First-principles data

r2SCAN+rVV10 with HSE06 band edges gives Fm-3m LaN(100) on Fm-3m BaO(100) a band offset VBM(LaN) − VBM(BaO) of 1.65 eV and a band offset CBM(LaN) − CBM(BaO) of -0.94 eV. HSE06 predicts that I-42d CuInTe2(110) on F-43m CuI(110) (remark: not checked against measurements) has a band offset VBM(CuInTe2) − VBM(CuI) of 0.45 eV and a band offset CBM(CuInTe2) − CBM(CuI) of -1.26 eV.